DFT results

compound; symmetry; functional; Hill shear modulus [GPa]; VRH-averaged elastic modulus E [GPa]; elastic stiffness coefficient c11 [GPa]; elastic stiffness coefficient c12 [GPa]; elastic stiffness coefficient c13 [GPa]; elastic stiffness coefficient c33 [GPa]
Hg2SnGeP4; I-4; MACE-MPA-0+D3(BJ) (machine-learned potential); 22.28; 60.94; 97.94; 68.62; 65.69; 95.38